Calculated properties

r2SCAN+U predicts that orthorhombic BiMnSnO5 (space group Pbam) has a shear modulus μ of 56 GPa and a Young's modulus of 144 GPa.
r2SCAN+rVV10 gives tetragonal YAsO3 (space group P41212) a shear modulus μ of 39 GPa and a Young's modulus of 104 GPa.
DFT-r2SCAN gives Mg5B6O2 (space group R-3m) a magnetization M of 0.00 Bohr magnetons per atom.
DFT-r2SCAN predicts that Cu6Zn2Al (space group P-3m1) has a volume per atom of 12.1 Å3/atom.